First-principles data

Compound, Case, Method, Remark, Rise of the absorption edge (undoped host with as many electrons in rigid bands) [eV], Optical effective mass (undoped host with as many electrons in rigid bands) [m_e], Unscreened plasma energy (undoped host with as many electrons in rigid bands) [eV]
"Cl-substituted cubic ZnS (F-43m) ([Cl] = 8.0×10²⁰ cm⁻³, 3.12% of S sites)", "neutral dopants in a periodic supercell, undoped r2SCAN lattice parameters, without SOC", TASK on r2SCAN geometries, the same calculation in HSE06 missed its lab check, 0.983, 0.488, 1.50
ZnO in the P63mc structure containing 5.9×10²⁰ titanium impurities per cubic centimeter on 1.39% of the zinc lattice positions, "neutral dopants in a periodic supercell, undoped r2SCAN lattice parameters, without SOC", r2SCAN, the same calculation in HSE06 missed its lab check, 1.353, 0.470, 1.86